Simulation summary

At the r²SCAN+D4 level, a C-for-O substitution in akimotoite (MgSiO₃) (1 in 42) (remark: doubtful: the cell isn't fully relaxed) shows a substitution energy of 9.4 eV.

According to HSE06 hybrid DFT, a (100)-oriented monoclinic In₅GaP₆ surface (space group C2) (18.5 Å film) has a surface energy of 0.7 J/m^2.

At the HSE06 hybrid DFT level, a (112̄0)-oriented trigonal CsYMnBr₆ surface (space group P312) (7.0 Å film) shows an average nearest-neighbor distance ⟨dNN⟩ of 2.683 angstrom, a film thickness measured between the outermost atomic centers of 8.611 angstrom and a minimum atomic pair distance r_min of 2.500 angstrom.

At the rev-vdW-DF2 level, an In-for-Mg substitution in tetragonal Mg₂TaPd₉ (space group P4/mmm) (1 in 8) (remark: doubtful: it includes the strain energy of another functional's geometry) shows a substitution energy of -0.1 eV.

At the HSE06 hybrid DFT level, a (112̄0)-oriented rhombohedral Cd₂Zn₃Se₅ surface (space group R3m) (4.1 Å film) shows a calculated band-gap energy of 3.1 eV.

At the DFT (PBEsol) level, a (100)-oriented tetragonal NbVB surface (space group I4/mmm) (9.9 Å film) shows a density of states within about 0.2 eV of the Fermi energy of 0.681 states/eV per atom.

According to rev-vdW-DF2, a neutral As vacancy (site 1 of 5) in Ga4Al2As5Sb (space group P1) (24-atom cell, from the pure elements) (remark: doubtful: it includes the strain energy of another functional's geometry) has a formation energy of 2.3 eV.

At the PET-OMat-S (machine-learned potential) level, a neutral Ta vacancy in YTa2Ni9 (space group R-3m) (36-atom cell, from the pure elements) shows a formation energy of 2.4 eV.

At the SevenNet-0 (machine-learned potential) level, Y2PtTe (space group R-3m) shows an E_form of -1.3 eV/atom.

According to r2SCAN meta-GGA, monoclinic MoCrP₄ (space group Cm) has an average distance from P to its 6 nearest neighbors of 2.469 angstrom.

According to r2SCAN meta-GGA, monoclinic Ti₁₆Cu₂Ag₉ (space group C2/m) (far pair) has a density of states within about 0.4 eV of the Fermi energy of 0.798 states/eV per atom and a pair binding energy (negative = bound) of 0.065 eV.

At the HSE06 hybrid DFT level, the (110) surface of VSnS4 (space group Imma) (4.9 Å film) (remark: doubtful) shows a calculated band-gap energy of 0.9 eV.

According to DFT (PBEsol), a (10-10) film of VIrGa (about 12 Å thick (on the ordered crystal's own axes), with Si for the outermost Ga) has an average nearest-neighbor distance ⟨dNN⟩ of 2.539 angstrom, a vertical height h between the lowest and highest atoms of 10.55 angstrom and a substituent–host nearest-neighbor distance in the film of 2.519 angstrom.

At the DFT (PBEsol) level, a (101̄0)-oriented trigonal HfTiInN surface (space group P3̄m1) (8.2 Å film) shows an E_vac − EF of 3.8 eV.

At the r2SCAN meta-GGA level, orthorhombic Sr₂Ag₄SnGe₃ (space group C222) shows a length of lattice vector a of 6.259 angstrom, a lattice parameter b of 6.287 angstrom and a cell parameter along the c axis of 11.47 angstrom.

According to rVV10, a neutral Ti-on-I antisite in orthorhombic TiBr₂I (space group Ama2) (32-atom cell) has a density of states within about 0.4 eV of the Fermi energy of 0.766 states/eV per atom, a spin polarisation in the vicinity of the Fermi level of 25.56 % and a largest local spin magnetic moment μ_spin of 0.465 μ_B.

At the r2SCAN meta-GGA level, tetragonal KLaNb₂O₆ (space group I4̄2m) shows an E_form of -3.0 eV/atom.

At the PET-MAD-S 1.6 (machine-learned potential) level, CuIr3In8 (space group Pm-3m) shows an isotropic aggregate VS of 1.625 km s⁻¹ and a Debye characteristic temperature from elastic data of 196.8 K.

According to r²SCAN+SOC, a (110)-oriented cubic ZrPtIn surface (space group F4̄3m) (4.5 Å film) (remark: doubtful: it includes the strain energy of another functional's geometry) has a surface energy of 1.5 J/m^2.

According to HSEsol, the (100) surface of MoAl (space group P4/nmm) (8.0 Å film) (remark: doubtful: it includes the strain energy of another functional's geometry) has a surface energy of 3.0 J/m^2.

According to vdW-DF3-opt2, a neutral missing Ge atom in hexagonal CaZnGe (space group P6₃/mmc) (24-atom cell, from the pure elements) (remark: doubtful: it includes the strain energy of another functional's geometry) has a formation energy of 2.2 eV.

At the DFT (PBEsol) level, tetragonal CoSn₂ (space group I4/mcm) shows an E_form of -0.1 eV/atom.

At the DFT (PBEsol) level, a neutral missing As atom (5-fold site) in tetragonal NpAs₂ (space group P4/nmm) (24-atom cell) shows an average outward breathing displacement of the defect's nearest neighbours of 0.013 angstrom and a max. displacement of host atoms of 0.096 angstrom.

At the SCAN+rVV10 level, a (010)-oriented orthorhombic IrPTe surface (space group Pca2₁) (12.1 Å film) (remark: doubtful: it includes the strain energy of another functional's geometry) shows a surface energy of 1.2 J/m^2.